Computed values

TcMn4Os3(0001) surface in P-6m2, no. 187 / DFT-r2SCAN / surface energy 2.15 J/m2
CoNiB(011) surface in Fmmm, no. 69 / DFT-r2SCAN / surface energy 2.61 J/m2
YZr2NbO8(001) surface in I-42m, no. 121 / DFT-r2SCAN / surface energy 1.09 J/m2
AgAsSe(011) surface in Pnma, no. 62 / r2SCAN+rVV10 / surface energy 0.42 J/m2
Ti2BC(0001) surface in P-3m1, no. 164 / DFT-r2SCAN / surface energy 1.88 J/m2
CaBe4CN2 in P4/mmm, (001) surface / DFT-r2SCAN / surface energy 1.27 J/m2
Nb2Mn3Be(11-22) surface in P6_3/mmc, no. 194 / DFT-r2SCAN / surface energy 2.39 J/m2
GaSbSe(010) surface in Pm, no. 6 / DFT-r2SCAN / surface energy 0.61 J/m2
Hf2Nb2Mn6GaAl(10-11) surface in R3m, no. 160 / DFT-r2SCAN / surface energy 2.12 J/m2
Sc4As3(112) surface in I4/mmm, no. 139 / r2SCAN+rVV10 / surface energy 1.04 J/m2
Ni3SiH(210) surface in Pm-3m, no. 221, no spin / DFT-r2SCAN / surface energy 1.60 J/m2
Be4As2S(116) surface in P4_2/nmc, no. 137 / r2SCAN+rVV10 / surface energy 0.76 J/m2
LaCoNiIr3 in P-6m2, (21-31) surface / DFT-r2SCAN / surface energy 2.15 J/m2
BaZnGe(11-24) surface in P6_3/mmc, no. 194 / DFT-r2SCAN / surface energy 0.72 J/m2
ZrNb2N2(10-11) surface in P6_3/mmc, no. 194 / DFT-PBEsol / surface energy 2.43 J/m2
Pt2MnGa(213) surface in I4/mmm, no. 139 / DFT-r2SCAN / surface energy 1.54 J/m2
WCo3 in P-6m2, (21-30) surface / DFT-r2SCAN / surface energy 2.22 J/m2
BaTiS3 in Pnma, (021) surface / DFT-r2SCAN (remark: perhaps lowered by a distortion) / surface energy 0.40 J/m2
Mn2Ir(151) surface in Cmmm, no. 65 / DFT-r2SCAN / surface energy 2.35 J/m2
TlPm4Se3 in I4/mmm, (001) surface / r2SCAN+rVV10 / surface energy 0.81 J/m2
Li5MgNi2ScIrO10(021) surface in C2, no. 5 / DFT-r2SCAN / surface energy 1.20 J/m2
Ag2Th2N2TeSe(102) surface in P4mm, no. 99 / DFT-r2SCAN / surface energy 0.73 J/m2
Mo6Co5Si7(11-1) surface in C2/m, no. 12, no spin / DFT-r2SCAN / surface energy 2.47 J/m2
CoFe3N4(111) surface in P-43m, no. 215 / DFT-r2SCAN / surface energy 1.38 J/m2
CsNa2SbSe4(110) surface in I-42m, no. 121 / r2SCAN+rVV10 / surface energy 0.33 J/m2
luzonite-type InGa3As4(310) surface / r2SCAN+rVV10 / surface energy 0.93 J/m2
BaTcO3(210) surface in Pm-3m, no. 221 / DFT-r2SCAN / surface energy 1.55 J/m2
Sb2TeS2(010) surface in P2/c, no. 13 / r2SCAN+rVV10 (remark: perhaps lowered by a distortion) / surface energy 0.25 J/m2
CsIO3(011) surface in P2_1/m, no. 11 / DFT-r2SCAN / surface energy 0.14 J/m2
Ti2CuBe3(0001) surface in P6_3/mmc, no. 194 / DFT-r2SCAN / surface energy 2.43 J/m2
orthorhombic perovskite BaPbO3(101) surface / DFT-r2SCAN / surface energy 0.92 J/m2
VCo in Pm-3m, (221) surface / r2SCAN+rVV10 / surface energy 3.33 J/m2